Pt2B in No. 14 was studied in DFT-r2SCAN, where its ρλ along the worst axis equals 13.5 ×10⁻¹⁶ Ω m².
Co5ZnGa4 in P4/mmm was studied in DFT-r2SCAN, where its ρλ along the worst axis equals 27.3 ×10⁻¹⁶ Ω m².
Pd5Bi in No. 12 was studied in DFT-r2SCAN, where its ρλ along the worst axis equals 19.7 ×10⁻¹⁶ Ω m².
Ni6PdCu5 in No. 71 was studied in DFT-r2SCAN, where its ρλ along the worst axis equals 10.1 ×10⁻¹⁶ Ω m² and its degree of spin polarization of the current equals 57 %.